First-principles data

With EAM (force field), we obtain for a (010)-oriented surface of TaW$_{2}$Mo in Imm2, no. 44 (11.2 Å film) a surface energy of 2.33 J/m2.
Calculations on a (001)-oriented surface of Fe$_{2}$Pt$_{4}$Pd$_{3}$ in C2/m, no. 12 (15.4 Å film) with SevenNet-0 (machine-learned potential) yield a surface energy of 1.40 J/m2.
Calculations on Hg substituting for In in Ti2MnIn in P4/mmm (1 in 8) with r²SCAN yield a lattice constant a of 3.069 Å, a lattice constant c of 6.753 Å, a mean distance from the doped site to its 12 nearest neighbours of 2.978 Å and a change in volume per atom of -0.158 %.
With r2SCAN+D3(BJ), we obtain for a neutral K interstitial in KAuCl4 in P21/c (24-atom cell, from the pure elements) (remark: doubtful: it includes the strain energy of another functional's geometry) a formation energy of -2.85 eV.
Calculations on a (10$\bar{1}$0)-oriented surface of Ba$_{2}$SrS$_{3}$ in P$\bar{3}$m1, no. 164 (3.8 Å film) with HSE06 yield a theoretical band gap of 2.23 eV.
Calculations on a (11$\bar{2}$0)-oriented surface of IrRh$_{2}$CoAl$_{4}$ in R$\bar{3}$m, no. 166 (10.4 Å film) with LDA (remark: doubtful: it includes the strain energy of another functional's geometry) yield a surface energy of 2.43 J/m2.
Calculations on a (100)-oriented surface of CuIn$_{2}$PSe$_{2}$ in I$\bar{4}$m2, no. 119 (10.3 Å film) with PBEsol yield a surface energy of 0.56 J/m2.
Calculations on HfCo$_{2}$B$_{2}$ in I4/mmm, no. 139 with r²SCAN yield a density of states within about 0.4 eV of the Fermi level of 0.391 states/eV per atom.
Calculations on a (100)-oriented surface of Hf$_{2}$Ni$_{2}$Au in P4/mbm, no. 127 (10.4 Å film) with LDA yield a density of states within about 0.2 eV of the Fermi level of 0.622 states/eV per atom.
Calculations on LaCu$_{2}$Zn$_{4}$ in I4/mmm, no. 139 with TM yield a density of states within about 0.4 eV of the Fermi level of 0.313 states/eV per atom.
With HSE06, we obtain for neutral V$_\text{Ni}$ (next to 8 Al, 2 Ni and 2 Pt) in TiPtNi$_{3}$Al$_{5}$ in P1, no. 1 (30-atom cell, from the pure elements) (remark: doubtful: it includes the strain energy of another functional's geometry) a formation energy of 1.27 eV.
Calculations on neutral Zr$_\text{Ni}$ (site 4 of 4) in Zr$_{2}$FeNi$_{9}$ in P4/mmm, no. 123 (48-atom cell, from the pure elements) with r²SCAN yield a formation energy of 1.34 eV.
Calculations on a (110)-oriented surface of NpTe in Fm$\bar{3}$m, no. 225 (8.6 Å film) with HSE12s (remark: doubtful) yield a magnetic moment of 2.30 μB/atom.
With PBEsol, we obtain for TaRuAu in I4mm a lowest optical phonon at the zone centre (negative if imaginary) of 118.3 cm⁻¹.
With HSE06, we obtain for Ba$_{2}$CaSnSe$_{4}$ in P2/m, no. 10 a theoretical widest gap near the Fermi level of 2.256 eV and a theoretical gap between filled and empty levels of 2.256 eV.
With SCAN0, we obtain for BaSr$_{3}$Zr$_{2}$S$_{4}$Te$_{4}$ in Amm2, no. 38 (remark: doubtful: it includes the strain energy of another functional's geometry) an energy of mixing from Ba2ZrS2Te2 and Sr2ZrS2Te2 in the I4/mmm structure of 2.893 meV/atom.
Calculations on NbV$_{3}$O$_{8}$ in Pm, no. 6 with PBEsol yield a density of states within about 0.4 eV of the Fermi level of 0.541 states/eV per atom, a spin polarisation near the Fermi level of 84.65 % and a largest spin moment on one atom of 1.100 μB.
Calculations on the (110) surface of MnFe3 in P4/mmm (5.9 Å film) with GAM (remark: doubtful: the cells may be in different spin or electronic states, so their differences needn't come from the stated change) yield a work function of 4.43 eV.
With MS1, we obtain for a (010)-oriented surface of Ag$_{2}$In in Pnma, no. 62 (8.4 Å film) (remark: doubtful: it includes the strain energy of another functional's geometry) a surface energy of 0.83 J/m2.
Calculations on a free-standing 2D crystal of WMoS$_{4}$ in Cm, no. 8 (1 layer) with HSE06+D3 yield an ionization potential of 6.22 eV.
Calculations on V in Im-3m with HSE12s yield a density of states within about 0.4 eV of the Fermi level of 1.369 states/eV per atom.
With PBEsol, we obtain for Ni$_{5}$Cu in P4/mmm, no. 123 a density of states within about 0.2 eV of the Fermi level of 1.470 states/eV per atom, a spin polarisation near the Fermi level of -74.53 % and a largest spin moment on one atom of 0.682 μB.
With r²SCAN, we obtain for a (100)-oriented surface of SrS$_{3}$ in P$\bar{4}$2$_{1}$m, no. 113 (6.7 Å film) an electron affinity of 3.89 eV.
With PBEsol, we obtain for SrHN in Cmcm (remark: without LO-TO splitting) a highest zone-center phonon of 3179 cm-1.